Computed values

- Ba4Sr4Ca4H5F19(001) [#111]: DFT (r2SCAN) surface energy 0.4 J/m²
- TaAu2 intermetallic [#63], (001) facet: DFT (r2SCAN) surface energy 1.2 J/m²